Crystal  Symmetry  System  experiment  Theory  Remark  Workfunction [eV]
TiMoPt2Ni2  Cm  (010) face, 5.5-Å-thick slab  -  DFT-r2SCAN  -  4.40
TaW2C3  P-6m2  (11-20) face, 7.3-Å-thick slab  -  DFT-PBEsol  -  4.55
GeSSe  P2/m  sheet, 1 layer  -  PBE+D3(BJ)  -  5.69
MoFe2B4  Immm  (001) face, 6.3-Å-thick slab  -  optB86b-vdW  -  4.80
MnP-type PdSi  Pnma  (010) face, 6.9-Å-thick slab  -  DFT-PBEsol  -  4.71
Ge3C  P3m1  (11-20) face, 5.5-Å-thick slab  -  optB88-vdW  -  4.48
LaPd2Sb2  P4/nmm  (100) face, 7.0-Å-thick slab  -  rev-vdW-DF2  -  4.20
NbWTe3S  -  freestanding sheet  -  DFT-PBE  doubtful  4.62
TaN  -  (11-20)-oriented film, thickness ~7 Å, Mo replacing the outermost Ta atoms  -  HSEsol  doubtful: this k-mesh is coarse for a metal  4.52
GeBiTe2  P2/m  (110) face, 9.2-Å-thick slab  -  DFT-PBEsol  -  4.15
HfTa2C3  P-3m1  (10-10) face, 8.3-Å-thick slab  -  WC  -  4.25
Ag3In  P-6m2  (11-20) face, 6.1-Å-thick slab  -  r²SCAN+SOC  -  4.18
δ-WN  -  (11-20) face, 7.1-Å-thick slab  WN (phase not stated): work function = 5 eV (capacitor top electrode material)  DFT-PBE  -  4.55
beta-SrSi2  I41/amd  (100) face, 8.8-Å-thick slab  -  DFT-PBEsol  -  3.17
BaCuF4  Cmc21  (010) surface, 14.3 Å film  -  DFT-PBEsol  -  5.86
FeCoB  Fmmm  (110) surface, 5.3 Å film  -  DFT-PBEsol  -  4.50
delta′-NbN  -  (11-20) face, 10.4-Å-thick slab  NbN (phase not stated): work function = 3.92 eV  DFT-PBEsol  -  3.92
TiMoN2  P-6m2  (11-20) face, 7.2-Å-thick slab  -  DFT-PBE  -  4.04
monoclinic CoGe  -  (100) face, 11.4-Å-thick slab  -  DFT (LDA)  -  4.34
Cu2Sb  P4/nmm  (001) face, 18.5-Å-thick slab  -  DFT-PBE  -  4.46
WGeSi  Cm  (010) face, 4.6-Å-thick slab  -  DFT-r2SCAN  -  4.63
CaHfIrZn  F-43m  (110) face, 7.0-Å-thick slab  -  DFT-PBE  -  2.87
CoFe  -  (001)-oriented film, thickness ≈ 8 Å, indexed as {110} in the underlying cubic cell  -  DFT-r2SCAN  -  4.92
rock-salt MnO  Fm-3m  (110) face, 9.4-Å-thick slab  -  PW91  not the ground state  3.52